First-principles data

lithium calcium antimonide (LiCaSb) [Pnma] by r2SCAN → crystallographic density Dx 3.80 g/cc, energy relative to competing phases -85 meV atom⁻¹, atomisation energy per atom 3.18 eV per atom
lithium iron tungsten oxide (Li2Fe3WO8) [C2] by r2SCAN+U → crystallographic density Dx 5.31 g/cc, energy relative to competing phases 85 meV atom⁻¹
CuPt-ordered GaAs0.5P0.5 by r2SCAN → crystallographic density Dx 4.74 g/cc, energy relative to competing phases 10 meV atom⁻¹, atomisation energy per atom 3.46 eV per atom
zirconium tantalum nitride (Zr3TaN2) [Cmcm] by r2SCAN → crystallographic density Dx 8.70 g/cc, energy relative to competing phases 83 meV atom⁻¹, atomisation energy per atom 7.03 eV per atom, electronic DOS g(EF) 0.37 per eV per atom
magnesium chromium vanadium selenide (MgCr2V2Se8) [Imm2] by r2SCAN → crystallographic density Dx 5.05 g/cc, energy relative to competing phases 36 meV atom⁻¹, atomisation energy per atom 3.86 eV per atom
bismuth antimonide (Bi3Sb) [R3m] by r2SCAN+rVV10 → crystallographic density Dx 9.06 g/cc, energy relative to competing phases 9 meV atom⁻¹, atomisation energy per atom 2.61 eV per atom, electronic DOS g(EF) 0.06 per eV per atom
holmium cobalt oxide (Ho3CoO6) [Cmc21] by r2SCAN → crystallographic density Dx 8.31 g/cc, energy relative to competing phases 46 meV atom⁻¹
CaLaCrTiO6 [Pc] by r2SCAN → crystallographic density Dx 5.43 g/cc, energy relative to competing phases 0 meV atom⁻¹, atomisation energy per atom 6.43 eV per atom
intermetallic Cs3Au6Tl5 [Immm] by r2SCAN → crystallographic density Dx 10.08 g/cc, energy relative to competing phases 41 meV atom⁻¹, atomisation energy per atom 2.54 eV per atom, electronic DOS g(EF) 0.34 per eV per atom
potassium tungstate [C2/m] by r2SCAN+rVV10 → crystallographic density Dx 4.36 g/cc, energy relative to competing phases -86 meV atom⁻¹, atomisation energy per atom 5.46 eV per atom [measured: density = 4.208 g/cm³ (monoclinic)]
silver molybdate [Fd-3m] by r2SCAN → crystallographic density Dx 6.20 g/cc, energy relative to competing phases -24 meV atom⁻¹, atomisation energy per atom 4.55 eV per atom [measured: density = 6.179 g/cm³ (spinel (H1_1))]
tin dioxide [Fdd2] by r2SCAN → crystallographic density Dx 3.87 g/cc, energy relative to competing phases 532 meV atom⁻¹, atomisation energy per atom 4.32 eV per atom [measured: SnO2 (P42/mnm): density = 7 g/cm³ (288 to 298 K), cohesive energy = 4.7714 eV per atom (standard enthalpy of atomisation at 298 K)]
intermetallic Mg4Hg3Ga [P4/mmm] by r2SCAN+rVV10 → crystallographic density Dx 8.05 g/cc, energy relative to competing phases 18 meV atom⁻¹, atomisation energy per atom 1.77 eV per atom, electronic DOS g(EF) 0.30 per eV per atom
rubidium lithium scandium fluoride (Rb2LiScF6) [Fm-3m] by r2SCAN → crystallographic density Dx 3.89 g/cc, energy relative to competing phases -8 meV atom⁻¹, atomisation energy per atom 4.82 eV per atom
calcium squarate [I41/amd] by r2SCAN → crystallographic density Dx 2.08 g/cc, energy relative to competing phases 352 meV atom⁻¹, atomisation energy per atom 6.11 eV per atom
BaLa2O2 [I4/mmm] by r2SCAN → crystallographic density Dx 4.37 g/cc, energy relative to competing phases 28 meV atom⁻¹, atomisation energy per atom 5.54 eV per atom, electronic DOS g(EF) 0.48 per eV per atom